Formula	System	Functional	Remark	Overall barrier (without zero-point energy) [eV]	Zero-point correction to the barrier [eV]	Rate prefactor (300 °C) [s⁻¹]
inward hopping of Cl at the Si termination of NiSi<sub>2</sub>(111)	chlorine at 2.0 atoms per nm², moving from its lowest energy minimum at depths up to 2.58 Å to its lowest at depths of 2.58 to 5.16 Å	rev-vdW-DF2	not checked against measurements; a host atom moved far off its site; metastable, as a structure with a displaced host atom lies over 1 eV lower; a whole plane shifted sideways, so it may depend on the slab's size	1.02	-0.02	5.1e+12